Simulation summary

Ag2TeO3 (P21/c), (110) surface | DFT-r2SCAN | surface formation energy 0.33 J m⁻²